methyl-terminated amorphous SiO2 with residual OH (2.8 Si-CH3 and 1.4 OH per nm²), a model of SiOCH, reaction O-H* + TiCl4 → O-TiCl3* + HCl, 1.45 nm² supercell, gas pressure 10 Pa | transition-state theory on rev-vdW-DF2//r2SCAN+rVV10 (remark: not checked against measurements; one patch of a glass that a learned potential made; the slab may have a lower form) | Ea,des of the gaseous product at 250 °C (Arrhenius) 0.22 eV | log10 of the rate coefficient for desorption of the gaseous product in s⁻¹ at 250 °C 12.2